Simulation summary

Crystal  Method  Remark  Thermochemical threshold energy at 0 K [eV]
gas-phase dissociative electron attachment e⁻ + ZnEt(SH) → ZnEt + SH⁻  B2GP-PLYP-D3(BJ)//ωB97X-D3(BJ)  not checked against measurements  1.42
gas-phase dissociative electron attachment e⁻ + SiMe3(nBu) → SiMe2(nBu) + CH3⁻  ωB97M-V//ωB97X-D3(BJ)  not checked against measurements  3.99